Computed values

## orthorhombic KFe2S3 [Cmcm]
r2SCAN results
C11: 35.8 GPa
C12: 12.1 GPa
C13: 10.5 GPa
C22: 24.8 GPa
C23: 8.1 GPa
C33: 80.1 GPa

## rhombohedral lead zirconate (PbZrO3) [R-3c]
r2SCAN results
linear pressure coefficient of E_g: 2.3 meV/GPa
computed dE_g/d ln V: -0.39 eV
computed slope of the minimum direct gap vs. ln(V/V_0): -0.39 eV
bulk modulus under hydrostatic loading: 167 GPa
experimental value: PbZrO3 (Pbam): bulk modulus 102 GPa

## monoclinic La8ZnGa2 [C2/m]
r2SCAN results
C46: 0.6 GPa

## tetragonal YPd9Au2 [P4/mmm]
r2SCAN results
real part of the dielectric function at 633 nm: -8.3
imaginary part of the dielectric function at 633 nm: 16

## Sc3Rh3Ge2Si [P-62m]
HSE06 results
computed band gap: 0.0 eV

## rhombohedral Sc4Rh2CuGa [R-3m]
r2SCAN results
principal EFG component V_zz at the Ga site: 0.01 ×10²¹ V/m²

## La2Pd6AuB [C2/m]
r2SCAN results
width of the hyperbolic region: 0.00 eV
average interband ε₂ between 800 and 2500 nm: 34

## orthorhombic LaMgNi2 [Pnma]
r2SCAN results
La 5d PDOS per atom integrated over occupied states: 2.5
occupied La 5d band centre relative to E_F: -2.24 eV
La 4f PDOS per atom integrated over occupied states: 0.2
occupied La 4f band centre relative to E_F: -1.57 eV
Ni 3d PDOS per atom integrated over occupied states: 9.0
occupied Ni 3d band centre relative to E_F: -1.77 eV